Simulation summary

According to r2SCAN, In substituting for Hf in HfSnS4 (space group Imma) (1 in 4) has a substitution energy E_sub of 4.42 eV. According to r2SCAN+rVV10, a substitutional Co impurity at the Cu site (CoCu) in SnCuCa (space group P4/nmm) (1 in 8) has a substitution energy E_sub of 0.37 eV. According to SevenNet-l3i5 (machine-learned potential), a substitutional Mn impurity at the Ru site (MnRu) (site 2 of 2) in Ru3Nb (space group I4/mmm) (1 in 24) has a substitution energy E_sub of -0.26 eV. According to r2SCAN, a substitutional As impurity at the Te site (AsTe) (site 4 of 5) in ZnHg5SeTe5 (space group P1) (1 in 15) has a substitution energy E_sub of 0.97 eV. According to HSE06, a substitutional B impurity at the C site (BC) (site 1 of 2) in Ti5ZrC6 (space group C2/m) (1 in 18) has a substitution energy E_sub of 1.28 eV. According to PET-OMat-S (machine-learned potential), Fe substituting for Ru in YRu2Ga2C (space group P4/mmm) (1 in 8) has a substitution energy E_sub of 0.29 eV. According to r2SCAN, Ag substituting for Ca in Ca2TeF2 (space group I4/mmm) (1 in 10) has a substitution energy E_sub of 4.75 eV. According to r2SCAN, a substitutional Sb impurity at the Te site (SbTe) in HgCd3Te4 (space group I-42m) (1 in 16) has a substitution energy E_sub of 1.52 eV. According to PBEsol, Ta substituting for Zr in Zr2Ni2GeSb (space group Fdd2) (1 in 8) has a substitution energy E_sub of 2.03 eV. According to r2SCAN+SOC, a substitutional Hf impurity at the Nb site (HfNb) (site 3 of 4) in Nb4Ta2As3P3 (space group P1) (1 in 16) (remark: doubtful: it includes the strain energy of another functional's geometry) has a substitution energy E_sub of -0.31 eV. According to vdW-DF2, a substitutional Ge impurity at the In site (GeIn) (site 1 of 2) in bixbyite In2O3 (space group Ia-3) (1 in 16) (remark: doubtful: it includes the strain energy of another functional's geometry) has a substitution energy E_sub of 0.90 eV. At the SevenNet-0+D3(BJ) (machine-learned potential) level, a substitutional Al impurity at the B site (AlB) in CuBSSe (space group I212121) (1 in 10) shows a substitution energy E_sub of -1.18 eV. At the PBEsol+D3(BJ) level, a substitutional Au impurity at the Cu site (AuCu) in CuCa4 (space group Pm-3m) (1 in 8) (remark: doubtful: it includes the strain energy of another functional's geometry) shows a substitution energy E_sub of -1.52 eV. According to r2SCAN, a substitutional Al impurity at the Ga site (AlGa) (next to 2 Co and 3 Ga) in Ga6CoLa (space group P4/mmm) (1 in 24) has a substitution energy E_sub of -0.19 eV. According to TM, a substitutional Lu impurity at the Sn site (LuSn) in Cu3Au-type SnPt3 (1 in 8) (remark: doubtful: it includes the strain energy of another functional's geometry) has a substitution energy E_sub of -2.07 eV. At the HSE06 level, a substitutional Ta impurity at the Y site (TaY) in Y2BaS3 (space group P-3m1) (1 in 8) shows a substitution energy E_sub of 4.26 eV. According to r2SCAN+D3(BJ)-ATM+SOC, a substitutional Ti impurity at the Zr site (TiZr) (15-fold site) in Zr5Ge3 (space group P63/mcm) (1 in 20) (remark: doubtful: it includes the strain energy of another functional's geometry) has a substitution energy E_sub of 0.67 eV. According to r2SCAN, a substitutional O impurity at the N site (ON) (site 1 of 2) in CaSiN2 (space group Pna21) (1 in 16) has a substitution energy E_sub of -0.56 eV. According to r2SCAN+rVV10, a substitutional W impurity at the Mo site (WMo) (8-fold site) in a sheet of MoSTe (1 in 12) has a substitution energy E_sub of 0.50 eV. At the HSE06 level, Ta substituting for Zn (site 2 of 8) in ZnS (space group P3m1) (1 in 24) shows a substitution energy E_sub of 3.53 eV. At the rVV10 level, a substitutional Cl impurity at the S site (ClS) (site 7 of 7) in W4S7Te (space group Pm) (1 in 28) shows a substitution energy E_sub of 1.19 eV. According to HSE06, a substitutional Co impurity at the Pd site (CoPd) (10-fold site) in Pd6Ca2Sb (space group C2/m) (1 in 24) (remark: doubtful: it includes the strain energy of another functional's geometry) has a substitution energy E_sub of 0.68 eV. At the PBEsol level, a substitutional Li impurity at the Cu site (LiCu) (site 2 of 4) in Cu4Pd (space group P42/m) (1 in 32) shows a substitution energy E_sub of -0.43 eV. At the PBEsol level, a substitutional Nb impurity at the In site (NbIn) in rock-salt InSe (1 in 16) (remark: doubtful) shows a substitution energy E_sub of -0.07 eV. According to r2SCAN+D3(BJ), a substitutional Sc impurity at the Mg site (ScMg) (4-fold site) in Mg2SiO4 (space group Cmc21) (1 in 12) (remark: doubtful: it includes the strain energy of another functional's geometry) has a substitution energy E_sub of 0.89 eV. According to PBEsol, a substitutional Pb impurity at the Si site (PbSi) in AlLa2Si (space group Pmc21) (1 in 8) has a substitution energy E_sub of 0.53 eV. According to HSE06, Cl substituting for S in CaCu2GeS4 (space group I-42m) (1 in 16) (remark: doubtful: it includes the strain energy of another functional's geometry) has a substitution energy E_sub of 0.69 eV. At the PBEsol level, a substitutional Se impurity at the Cl site (SeCl) in CsClF2 (space group C2/m) (1 in 8) shows a substitution energy E_sub of 0.68 eV. At the N12 level, a substitutional Al impurity at the Cd site (AlCd) (site 1 of 5) in HgCd5S3Se3 (space group P3m1) (1 in 15) (remark: doubtful: it includes the strain energy of another functional's geometry) shows a substitution energy E_sub of 0.09 eV. According to r2SCAN, a substitutional Ru impurity at the Co site (RuCo) in AlCo2Mn (space group Fm-3m) (1 in 16) (remark: doubtful) has a substitution energy E_sub of 0.04 eV. At the HSE06 level, a substitutional Pt impurity at the Au site (PtAu) (site 1 of 3) in Au4Ba3 (space group R-3) (1 in 16) shows a substitution energy E_sub of -0.44 eV. According to r2SCAN+D3(BJ), a substitutional Al impurity at the Sn site (AlSn) in SnHf2S3Se3 (space group P3m1) (1 in 4) has a substitution energy E_sub of -0.56 eV.